First-principles data

r2SCAN meta-GGA run on Zr₂ZnC in Cmcm finished: volume = 16.4 Å³/atom
r2SCAN+U run on ilmenite cobalt titanium trioxide finished: calculated density = 4.97 g cm⁻³, energy above the lowest-energy combination of other phases = -1 meV per atom [experiment: density = 5 g/cm³ (rhombohedral, 298 K)]
r2SCAN meta-GGA run on MgCdZn₂Se₄ (001) in I4̄2m finished: surface energy per unit area = 0.52 J m-2
AMSET (on r2SCAN's bands) run on Tl4GeS4 in Cc (remark: without piezoelectric scattering) finished: electron drift mobility in the PV cell = 5.4 cm² V⁻¹ s⁻¹, μh in the photovoltaic cell = 2.2 cm² V⁻¹ s⁻¹
r2SCAN+U+rVV10 run on CrO(PO₄) in P4/n finished: calculated Eg = 1.81 eV
r2SCAN+rVV10 run on BiInSe₃ in P2₁/m finished: volume = 27.9 Å³/atom
r2SCAN+D4 run on C₁₈S₂F₁₀ (111) in P1̄ finished: surface energy per unit area = 0.11 J m-2
r2SCAN meta-GGA run on Zr3Pd4Sb4 in P-43m finished: volume = 23.0 Å³/atom